First-principles data

VHfCN (space group I-4m2)
functional: PBEsol
bulk elastic modulus: 274 GPa

B2 RuTi (space group Pm-3m)
functional: PBEsol
bulk elastic modulus: 234 GPa

BaPdZn2 (space group R-3m)
functional: optB88-vdW
bulk elastic modulus: 57 GPa

BaHfAs2O8 (space group C2/m)
functional: SevenNet-l3i5+D3(BJ) (machine-learned potential)
bulk elastic modulus: 51 GPa

CuNbVO6 (space group P1)
functional: MACE-MPA-0 (machine-learned potential)
bulk elastic modulus: 27 GPa

Ca2Rh3Li (space group R-3m)
functional: PET-OMat-S (machine-learned potential)
bulk elastic modulus: 82 GPa

RbKAuP (space group P21/m)
functional: BEEF-vdW
bulk elastic modulus: 20 GPa

In2AlNAs2 (space group P3m1)
functional: HSEsol
bulk elastic modulus: 83 GPa

Na2LiNbS4 (space group P-42m)
functional: PBEsol
bulk elastic modulus: 10 GPa

RbTl2NbSe4 (space group I-42m)
functional: PBEsol
bulk elastic modulus: 20 GPa

ordered Nb0.75Ta0.25Mo (space group P4/mmm)
functional: HSE06
bulk elastic modulus: 241 GPa

InZrAg (space group P63/mmc)
functional: PBEsol
bulk elastic modulus: 111 GPa